Simulation summary

monoclinic Sr$_{2}$GdSbO$_{6}$ (space group P2$_{1}$/c, monoclinic), (001)-oriented surface, terminated by 2 O, with GdSb beneath, from the bulk band edges
functional: r²SCAN
electron affinity: 1.15 eV

orthorhombic silver(I) sulfate, (111)-oriented surface, Ag-terminated, with O beneath, from the bulk band edges
functional: HSE
electron affinity: 3.55 eV

monoclinic La$_{2}$ScRhO$_{6}$ (space group P2$_{1}$/c, monoclinic), (10$\bar{1}$)-oriented surface, terminated by 2 O, with O beneath, from the bulk band edges
functional: HSE
electron affinity: 1.75 eV

Bi2Ti4O11 (space group C2/c), (20-1) surface, ending in O (out of BiTiO2) over BiTiO (out of BiTiO2) and O, from the bulk band edges
functional: HSE
electron affinity: 3.27 eV

Ca3Ir(CN)3 (space group P63/m), (0001) surface, ending in Ca3Ir(CN)3 over Ca3Ir(CN)3, from the bulk band edges
functional: r²SCAN
electron affinity: 2.36 eV

K2In2B2P4O16(OH)2 (space group P-1), (001) surface, ending in O over K, from the bulk band edges
functional: HSE
electron affinity: 1.99 eV

orthorhombic Y$_{2}$SiO$_{4}$S (space group Pbcm, orthorhombic), (011)-oriented surface, O-terminated, with S beneath, from the bulk band edges
functional: r²SCAN
electron affinity: 1.84 eV

beta-indium sulphide, (001)-oriented surface, terminated by 2 S, with 2 In, 2 S and In beneath, from the bulk band edges
functional: HSE
electron affinity: 4.82 eV

double perovskite barium nickel tungstate, (111)-oriented surface, terminated by a half layer of Ni, with BaO$_{3}$ beneath, from the bulk band edges
functional: HSE
electron affinity: 0.97 eV

hexagonal CaCuAs (space group P6$_{3}$/mmc, hexagonal), (10$\bar{1}$2)-oriented surface, CuAs-terminated, with 2 Ca beneath, from the bulk band edges
functional: HSE
electron affinity: 2.75 eV

double perovskite Ba$_{2}$MgTeO$_{6}$, (100)-oriented surface, O-terminated, with 2 Ba beneath, from the bulk band edges
functional: HSE
electron affinity: 0.95 eV

hexagonal RbYTe$_{2}$ (space group P6$_{3}$/mmc, hexagonal), (0001)-oriented surface, terminated by a half layer of Rb, with Te beneath, from the bulk band edges
functional: r2SCAN+rVV10
remark: The ionisation energy lies outside the usual range, so it may be wrong
electron affinity: 0.10 eV

hexagonal carborundum (space group P6$_{3}$mc, hexagonal), (10$\bar{1}$2)-oriented surface, terminated by C (out of Si$_{2}$C), with Si, C (out of SiC), Si, C (out of SiC$_{2}$), C (out of SiC), a half layer of Si, Si, SiC, Si, 2 C, C (out of SiC), Si$_{2}$C, Si, Si, C, 2 C, SiC, 2 Si, Si and C beneath, from the bulk band edges
functional: HSE
electron affinity: 3.63 eV
expt.: SiC (4H, P63mc): electron affinity 3.7 eV

orthorhombic Ba$_{2}$MgHfSe$_{5}$ (space group Cmc2$_{1}$, orthorhombic), (100)-oriented surface, Ba$_{2}$MgHfSe$_{5}$-terminated, with Ba$_{2}$MgHfSe$_{5}$ beneath, from the bulk band edges
functional: r2SCAN+rVV10
electron affinity: 3.76 eV

monoclinic CaZrSiO$_{5}$ (space group C2/c, monoclinic), (100)-oriented surface, O-terminated, with O and CaZrSiO beneath, from the bulk band edges
functional: r²SCAN
electron affinity: 2.23 eV

orthorhombic aluminium tetraoxycarbide (space group Cmc2$_{1}$, orthorhombic), (010)-oriented surface, terminated by O (out of CO), with C (out of CO) and 2 Al beneath, from the bulk band edges
functional: HSE
electron affinity: 2.85 eV

monoclinic ordered AgGaTe$_{1.5}$S$_{0.5}$ (space group C2, monoclinic), (001)-oriented surface, terminated by a half layer of Te, with Ag beneath, from the bulk band edges
functional: HSE
electron affinity: 4.59 eV

CaMn(CO3)2 (space group R-3), (0001) surface, ending in half a plane of Ca over CO3, from the bulk band edges
functional: r2SCAN+U
electron affinity: 0.60 eV

rocksalt magnesium monosulfide, (100)-oriented surface, MgS-terminated, with MgS beneath, from the bulk band edges
functional: r²SCAN
electron affinity: 2.17 eV

triclinic ZnIn$_{3}$AsTe$_{4}$ (space group P1, triclinic), (013)-oriented surface, InTe$_{2}$-terminated, with ZnIn$_{2}$AsTe beneath, from the bulk band edges
functional: r2SCAN+rVV10
electron affinity: 4.32 eV

orthorhombic RbGd$_{2}$CuSe$_{4}$ (space group Cmcm, orthorhombic), (011)-oriented surface, Cu-terminated, with Se and Se beneath, from the bulk band edges
functional: HSE
electron affinity: 3.81 eV

monoclinic ordered CdSiAs$_{0.5}$P$_{1.5}$ (space group C2, monoclinic), (11$\bar{1}$)-oriented surface, As-terminated, with CdSi beneath, from the bulk band edges
functional: HSE
electron affinity: 3.76 eV

tetragonal Ruddlesden-Popper Sr3Hf2O7 (space group I4/mmm), (101) surface, ending in half a plane of Sr over O, Sr and O, from the bulk band edges
functional: HSE
electron affinity: -0.28 eV

orthorhombic ordered Sc$_{0.5}$Al$_{0.5}$N (space group Pmc2$_{1}$, orthorhombic), (010)-oriented surface, ScN-terminated, with Al beneath, from the bulk band edges
functional: r²SCAN
electron affinity: 0.44 eV

triclinic C$_{11}$H$_{11}$NO$_{5}$Zn (space group P$\bar{1}$, triclinic), (10$\bar{2}$)-oriented surface, terminated by H (out of COH$_{2}$), with CH$_{2}$ (out of C$_{5}$H$_{3}$), a half layer of H, O (out of O$_{2}$H), a half layer of H, OH (out of O$_{2}$H), a half layer of H, N, C$_{4}$H (out of C$_{5}$H$_{3}$), C, ZnCH, O, 3 C, COH (out of COH$_{2}$) and H beneath, from the bulk band edges
functional: r2SCAN+rVV10
electron affinity: 2.58 eV

triclinic KPr(SO$_{4}$)$_{2}$ (space group P$\bar{1}$, triclinic), (011)-oriented surface, K-terminated, with O beneath, from the bulk band edges
functional: HSE
remark: 4f levels left out
electron affinity: -0.18 eV

Ba3NiSb2O9 (space group P63/mmc), (0001) surface, ending in half a plane of Ni over BaO3, from the bulk band edges
functional: r2SCAN+U
electron affinity: 1.99 eV

BiNbO4 (space group Cmc21), (110) surface, ending in O over Bi, O and O, from the bulk band edges
functional: HSE
electron affinity: 3.52 eV

(110) quadruple perovskite Al4Mn3YO12 surface, 2 O termination above O, from the bulk band edges
functional: r2SCAN+U
electron affinity: 4.52 eV

cubic lanthanum(III) oxide (space group Ia$\bar{3}$, cubic), (201)-oriented surface, La-terminated, with La and 2 O beneath, from the bulk band edges
functional: r²SCAN
electron affinity: 0.18 eV
expt.: La2O3 (P-3m1): electron affinity 1.9 eV

tetragonal ordered BaHf$_{0.125}$Ti$_{0.875}$O$_{3}$ (space group I4mm, tetragonal), (110)-oriented surface, terminated by a half layer of O, with Ba$_{4}$Ti$_{4}$O$_{4}$ beneath, from the bulk band edges
functional: HSE
electron affinity: 2.64 eV

MgGe2O5 (space group P-1), (100) surface, ending in O over Mg, from the bulk band edges
functional: r²SCAN
electron affinity: 4.46 eV